Simulation summary

Task: estimate the Stillinger-Weber (force field) result for monoclinic ZnHgCd2Se4 (Cm) (remark: without LO-TO splitting).
Answer: ω_max(Γ) 303 cm^-1